Computed values

r2SCAN + SOC run on half-Heusler MgNiSb (F-43m), r2SCAN structure finished: mean Fermi velocity = 7.25 ×10⁵ m/s
r²SCAN run on InGaZnO₄ in a low-density amorphous state at 5.24 g/cm³, Zn atom (bonded to 4 O; 3.25 Å from the defect) at an O vacancy (charge 0; the missing O was bonded to 1 In, 1 Ga and 1 Zn; nearest metals Ga at 1.5 Å, Zn at 1.7 Å, In at 2.3 Å, Zn at 3.0 Å and Zn at 3.2 Å) (remark: such values missed their lab check; a learned potential made the glass; the structure isn't a minimum in HSE06) finished: quadrupole coupling C_Q of ⁶⁷Zn = 20.7 MHz, field-gradient asymmetry η = 0.42